Simulation summary

Within r2SCAN molecular dynamics, one impact of a neutral 25 eV Ar atom on initially adsorbate-free p(2×2) asymmetric-dimer Si(100) slab with F added at an areal density of 13.5 nm⁻² (incident along the normal, aimed at a point 0.1 Å from the highest atom, which is F, on a line that passes 0.10 Å from F 1.0 Å above the top and 1.01 Å from Si 0.2 Å below the top, slab at 0 K, depths below the host's highest atom, negative above it) (remark: the slab is thin for this impact; one trajectory, not a mean) is found to have an instantaneous depth of the bombarding particle 97.8 fs into the trajectory of -0.49 Å, an instantaneous depth of the bombarding particle 176.2 fs into the trajectory of -0.56 Å, an instantaneous depth of the bombarding particle 251.2 fs into the trajectory of -1.74 Å, an instantaneous depth of the bombarding particle 281.2 fs into the trajectory of -2.33 Å and an instantaneous depth of the bombarding particle 341.2 fs into the trajectory of -3.54 Å.

Within r2SCAN molecular dynamics, one impact of a neutral 5 eV H atom on p(2×2) buckled-dimer model of the bare Si0.5Ge0.5(100) surface (normal impact, 0.1 Å off the highest Si site, straight-line path 0.10 Å from an Si 0.9 Å beneath the top and 1.97 Å from an Ge 3.1 Å beneath the top, slab temperature 0 K, depth zero at the host's top atom, positive beneath and negative above it) (remark: one trajectory, not a mean) is found to have an instantaneous depth of the bombarding particle 11 fs into the trajectory of -1.06 Å and an instantaneous depth of the bombarding particle 13 fs into the trajectory of -1.65 Å.

Within r2SCAN molecular dynamics, one impact of a neutral 15 eV Ar atom on (2×1)-O phase on Mo(110), with half a monolayer of O in threefold hollow sites (incidence angle 0° from the normal, aiming point displaced 0.1 Å from the centre of the widest gap between the outermost atoms, closest approach of the incident line 1.57 Å to Mo 0.1 Å down and 1.60 Å to Mo 0.1 Å down from the top, substrate temperature 0 K, depths taken below the uppermost host atom, with negative values above it) (remark: one trajectory, not a mean) is found to have an instantaneous depth of the bombarding particle 57.1 fs into the trajectory of -0.77 Å, an instantaneous depth of the bombarding particle 78.1 fs into the trajectory of -1.36 Å, an instantaneous depth of the bombarding particle 96.1 fs into the trajectory of -2.04 Å, an instantaneous depth of the bombarding particle 111.1 fs into the trajectory of -2.64 Å, an instantaneous depth of the bombarding particle 126.1 fs into the trajectory of -3.25 Å and an instantaneous depth of the bombarding particle 141.1 fs into the trajectory of -3.86 Å.

Within r2SCAN molecular dynamics, one impact of a neutral 50 eV Ar atom on clean (110)-oriented tungsten surface (target at 0 K, bombarded at normal incidence, line of incidence 1.57 and 1.69 Å from two W atoms in the top surface plane, depth zero at the highest host atom, negative on the vacuum side) (remark: one trajectory, not a mean) is found to have an instantaneous depth of the bombarding particle 0.8 fs into the trajectory of -3.97 Å, an instantaneous depth of the bombarding particle 5 fs into the trajectory of -3.32 Å, an instantaneous depth of the bombarding particle 9.2 fs into the trajectory of -2.67 Å, an instantaneous depth of the bombarding particle 13.4 fs into the trajectory of -2.02 Å, an instantaneous depth of the bombarding particle 17.7 fs into the trajectory of -1.37 Å and an instantaneous depth of the bombarding particle 22.4 fs into the trajectory of -0.73 Å.

Within r2SCAN molecular dynamics, one impact of a neutral 5 eV H atom on rearranged form of amorphous Si3N4 with F and NH (incident along the normal, on a line that passes 1.77 Å from H 0.7 Å above the top and 1.30 Å from N at the top, slab at 0 K, depths below the host's highest atom, negative above it) (remark: one trajectory, not a mean; a learned potential made the glass) is found to have an instantaneous depth of the bombarding particle 12.4 fs into the trajectory of 0.37 Å, an instantaneous depth of the bombarding particle 14.7 fs into the trajectory of 0.45 Å, an instantaneous depth of the bombarding particle 19.4 fs into the trajectory of 0.30 Å, an instantaneous depth of the bombarding particle 26 fs into the trajectory of -0.10 Å, an instantaneous depth of the bombarding particle 33.1 fs into the trajectory of -1.04 Å and an instantaneous depth of the bombarding particle 37.5 fs into the trajectory of -1.92 Å.

Within r2SCAN molecular dynamics, one impact of a neutral 25 eV Ar atom on (101) face of α-cristobalite SiO2, hydroxylated with 4.9 single silanols per nm², then loaded with 2.5 HF per nm² (θ = 0° from the surface normal, impact parameter b = 1.30 Å (O, depth 1.1 Å) and 0.26 Å (Si, depth 2.1 Å), T_slab = 0 K, depth = 0 at the topmost host atom, negative above) (remark: one trajectory, not a mean) is found to have an instantaneous depth of the bombarding particle 1.2 fs into the trajectory of -3.53 Å, an instantaneous depth of the bombarding particle 7.1 fs into the trajectory of -2.88 Å, an instantaneous depth of the bombarding particle 13 fs into the trajectory of -2.23 Å, an instantaneous depth of the bombarding particle 18.9 fs into the trajectory of -1.58 Å, an instantaneous depth of the bombarding particle 24.9 fs into the trajectory of -0.94 Å and an instantaneous depth of the bombarding particle 30.9 fs into the trajectory of -0.31 Å.

One impact of a neutral 15 eV Ar atom on bare (100)-oriented TiN surface (normal impact, 0.1 Å off the highest Ti site, straight-line path 0.10 Å from an Ti 0.2 Å beneath the top and 0.10 Å from an N 2.2 Å beneath the top, slab temperature 0 K, depth zero at the host's top atom, positive beneath and negative above it) was studied in r2SCAN molecular dynamics (remark: one trajectory, not a mean), where its instantaneous depth of the bombarding particle 1.3 fs into the trajectory equals -4.09 Å, its instantaneous depth of the bombarding particle 8.9 fs into the trajectory equals -3.44 Å, its instantaneous depth of the bombarding particle 16.6 fs into the trajectory equals -2.79 Å, its instantaneous depth of the bombarding particle 24.2 fs into the trajectory equals -2.14 Å, its instantaneous depth of the bombarding particle 32.7 fs into the trajectory equals -1.51 Å and its instantaneous depth of the bombarding particle 36.7 fs into the trajectory equals -1.33 Å.